Simulation summary

We ran r2SCAN on Mg2Ag5 (C2/c) and found that its imaginary dielectric function ε$_{2}$ (interband only) at 3 eV is 3.0 and its imaginary dielectric function ε$_{2}$ (interband only) at 5 eV is 3.4.